First-principles data

CdAg2GeTeSe3 [Cm], Al_Ge by r²SCAN+rVV10 with HSE06 band edges -> charge-state transition level (0/-) referenced to the VBM 0.01 eV, charge-state transition level (0/-) under the CBM 0.69 eV
baddeleyite-type HfO2, Cu_i–Zr_Hf by hybrid DFT (HSE06) -> charge-state transition level (3+/2+) referenced to the VBM 0.63 eV, charge-state transition level (3+/2+) under the CBM 5.05 eV, charge-state transition level (2+/+) referenced to the VBM 2.41 eV, charge-state transition level (2+/+) under the CBM 3.27 eV, charge-state transition level (+/-) referenced to the VBM 4.76 eV, charge-state transition level (+/-) under the CBM 0.92 eV
monoclinic Ga2O3, Se_O, Wyckoff site 4i, x = 0.16, y = 0, z = 0.61 by hybrid DFT (HSE06) (remark: further charges may be stable) -> charge-state transition level (4+/2+) referenced to the VBM 1.22 eV, charge-state transition level (4+/2+) under the CBM 2.99 eV, charge-state transition level (2+/0) referenced to the VBM 1.67 eV, charge-state transition level (2+/0) under the CBM 2.54 eV
CsOH·3H2O [P21/c], Cl_O, crystallographic site 4e, x/a = 0.0, y/b = 0.71, z/c = 0.1 by r²SCAN+rVV10 with HSE06 band edges -> charge-state transition level (+/-) referenced to the VBM 4.21 eV, charge-state transition level (+/-) under the CBM 2.30 eV
zinc-blende InAs [F-43m], Mg on In's site by r²SCAN+rVV10 with HSE06 band edges -> charge-state transition level (0/-) referenced to the VBM 0.02 eV, charge-state transition level (0/-) under the CBM 0.40 eV
ZnCdMg2S4 [I-42m], V_S by r²SCAN with HSE06 band edges -> charge-state transition level (2+/0) referenced to the VBM 1.77 eV, charge-state transition level (2+/0) under the CBM 1.68 eV
3C-SiC [F-43m], Co on Si's site by r²SCAN with HSE06 band edges -> charge-state transition level (+/0) referenced to the VBM 1.42 eV, charge-state transition level (+/0) under the CBM 0.81 eV, charge-state transition level (0/-) referenced to the VBM 1.84 eV, charge-state transition level (0/-) under the CBM 0.39 eV
c-In2O3, C_O–C_O by PBE0 (remark: a level of C_O–C_O may be missing) -> charge-state transition level (4+/2+) referenced to the VBM 1.92 eV
Bi2Ba2O5 [P21/c], Ba_Bi by hybrid DFT (HSE06) -> charge-state transition level (+/-) referenced to the VBM 0.73 eV, charge-state transition level (+/-) under the CBM 2.28 eV
Bi14O36Se5 [C2], Pb_Bi, direct coordinates 0.24 0 0.82, Wyckoff symbol 4c by hybrid DFT (HSE06) (remark: further charges may be stable) -> charge-state transition level (3+/2+) referenced to the VBM 0.36 eV, charge-state transition level (3+/2+) under the CBM 3.50 eV, charge-state transition level (2+/-) referenced to the VBM 1.06 eV, charge-state transition level (2+/-) under the CBM 2.80 eV
PdSe [P42/mbc], Li_i by hybrid DFT (HSE06) -> charge-state transition level (+/0) referenced to the VBM 0.91 eV, charge-state transition level (+/0) under the CBM 0.01 eV
AgNO3 [R3c], F_O by hybrid DFT (HSE06) (remark: further charges may be stable) -> charge-state transition level (+/-) referenced to the VBM 1.29 eV, charge-state transition level (+/-) under the CBM 2.29 eV
kesterite SnZnCuAgSe4, V_Sn by r²SCAN+rVV10 with HSE06 band edges (remark: further charges may be stable) -> charge-state transition level (2+/+) referenced to the VBM 0.18 eV, charge-state transition level (2+/+) under the CBM 0.60 eV, charge-state transition level (+/0) referenced to the VBM 0.34 eV, charge-state transition level (+/0) under the CBM 0.45 eV
ZrO2 [Pca21], La_Zr by hybrid DFT (HSE06) -> charge-state transition level (+/0) referenced to the VBM 0.66 eV, charge-state transition level (+/0) under the CBM 4.85 eV, charge-state transition level (0/-) referenced to the VBM 0.72 eV, charge-state transition level (0/-) under the CBM 4.79 eV
InCdAgSe3 [Cm], Ag_Cd by hybrid DFT (HSE06) -> charge-state transition level (0/-) referenced to the VBM 0.06 eV, charge-state transition level (0/-) under the CBM 0.68 eV
AgMgVO4 [Pnma], interstitial H by r²SCAN with HSE06 band edges -> charge-state transition level (+/0) referenced to the VBM 2.76 eV, charge-state transition level (+/0) under the CBM 1.06 eV, charge-state transition level (0/-) referenced to the VBM 3.52 eV, charge-state transition level (0/-) under the CBM 0.29 eV
BaCaC2O6 [P21/m], La_Ba by hybrid DFT (HSE06) -> charge-state transition level (+/-) referenced to the VBM 4.89 eV, charge-state transition level (+/-) under the CBM 1.83 eV, charge-state transition level (-/2-) referenced to the VBM 6.16 eV, charge-state transition level (-/2-) under the CBM 0.56 eV, charge-state transition level (2-/3-) referenced to the VBM 6.28 eV, charge-state transition level (2-/3-) under the CBM 0.44 eV
NbCu2KSe4 [Ama2], Se_i by r²SCAN+rVV10 with HSE06 band edges -> charge-state transition level (0/-) referenced to the VBM 1.83 eV, charge-state transition level (0/-) under the CBM 0.38 eV, charge-state transition level (-/2-) referenced to the VBM 2.17 eV, charge-state transition level (-/2-) under the CBM 0.04 eV
GaInO3 [R-3], Sn_In by hybrid DFT (HSE06) -> charge-state transition level (+/0) referenced to the VBM 3.40 eV, charge-state transition level (+/0) under the CBM 0.02 eV
1T-HfSe2, Sm_Hf by r²SCAN+rVV10 with HSE06 band edges (remark: 4f levels left out) -> charge-state transition level (0/-) referenced to the VBM 0.01 eV, charge-state transition level (0/-) under the CBM 1.14 eV
Bi3SbO7 [P-1], Sb_i by DD-RSH-CAM -> charge-state transition level (3+/+) referenced to the VBM 3.03 eV, charge-state transition level (3+/+) under the CBM 1.15 eV
Ga2Ca3P4 [C2/c], Li_Ca, at (0.12, 0.37, 0.98), Wyckoff 8f by r²SCAN with HSE06 band edges -> charge-state transition level (0/-) referenced to the VBM 0.01 eV, charge-state transition level (0/-) under the CBM 1.67 eV
ZnTaO3F [P-1], Al on Zn's site by hybrid DFT (HSE06) (remark: further charges may be stable) -> charge-state transition level (+/0) referenced to the VBM 5.26 eV, charge-state transition level (+/0) under the CBM 0.71 eV
ScCuBaS3 [Cmcm], V_Ba by r²SCAN with HSE06 band edges -> charge-state transition level (0/-) referenced to the VBM 0.03 eV, charge-state transition level (0/-) under the CBM 1.74 eV, charge-state transition level (-/2-) referenced to the VBM 0.13 eV, charge-state transition level (-/2-) under the CBM 1.64 eV
TaTlS3 [Pnma], V_S, direct coordinates 0.25 0.25 0.79, Wyckoff symbol 4c by DD-RSH-CAM (remark: further charges may be stable) -> charge-state transition level (2+/+) referenced to the VBM 1.14 eV, charge-state transition level (2+/+) under the CBM 0.02 eV, charge-state transition level (+/0) referenced to the VBM 1.16 eV, charge-state transition level (+/0) under the CBM 0.00 eV
Y2MgSe4 [Fd-3m], interstitial Se by r²SCAN+rVV10 with HSE06 band edges -> charge-state transition level (2+/+) referenced to the VBM 0.06 eV, charge-state transition level (2+/+) under the CBM 2.11 eV, charge-state transition level (+/0) referenced to the VBM 0.47 eV, charge-state transition level (+/0) under the CBM 1.70 eV
IrS2 [Pnma], V_Ir, direct coordinates 0.3 0.25 0.06, Wyckoff symbol 4c by r²SCAN with HSE06 band edges (remark: further charges may be stable) -> charge-state transition level (-/2-) referenced to the VBM 0.87 eV, charge-state transition level (-/2-) under the CBM 0.26 eV, charge-state transition level (2-/3-) referenced to the VBM 1.11 eV, charge-state transition level (2-/3-) under the CBM 0.02 eV
ZnCdMg2O4 [I-42m], Al_Zn by r²SCAN with HSE06 band edges (remark: further charges may be stable) -> charge-state transition level (+/0) referenced to the VBM 2.92 eV, charge-state transition level (+/0) under the CBM 0.07 eV
Al2CaBa2P4 [C2/m], O_P, Wyckoff site 4i, x = 0.47, y = 0, z = 0.25 by r²SCAN+rVV10 with HSE06 band edges -> charge-state transition level (+/0) referenced to the VBM 1.00 eV, charge-state transition level (+/0) under the CBM 0.02 eV
LuBi(BO3)2 [R-3], N on O's site by hybrid DFT (HSE06) -> charge-state transition level (+/0) referenced to the VBM 0.66 eV, charge-state transition level (+/0) under the CBM 4.59 eV, charge-state transition level (0/-) referenced to the VBM 1.60 eV, charge-state transition level (0/-) under the CBM 3.65 eV
cubic Ca2Ge, Ga_Ge by hybrid DFT (HSE06) -> charge-state transition level (+/0) referenced to the VBM 0.50 eV, charge-state transition level (+/0) under the CBM 0.53 eV, charge-state transition level (0/-) referenced to the VBM 0.87 eV, charge-state transition level (0/-) under the CBM 0.16 eV
AlCuCl4 [P-42c], Ni_Cu by hybrid DFT (HSE06) (remark: further charges may be stable) -> charge-state transition level (+/0) referenced to the VBM 0.90 eV, charge-state transition level (+/0) under the CBM 3.59 eV, charge-state transition level (0/-) referenced to the VBM 3.90 eV, charge-state transition level (0/-) under the CBM 0.59 eV